Computed values

Within r2SCAN, an ordered alloy with Te substituting for 1 of 16 Mo atoms in molybdenum (Mo) (space group Im3̄m) (Mo₁₅Te cell in Pm-3m, no net charge, uniaxial-stress tension in [100], other stress components zero) is found to have a separation of the neighboring molybdenum atoms pulled apart most under tensile loading to 12.5% strain of 3.699 angstrom, a separation of the neighboring molybdenum atoms pulled apart most under tensile loading to 13.4% strain of 3.739 angstrom, a separation of the neighboring molybdenum atoms pulled apart most under tensile loading to 15% strain of 3.808 angstrom and a separation of the neighboring molybdenum atoms pulled apart most under tensile loading to 17.5% strain of 3.887 angstrom.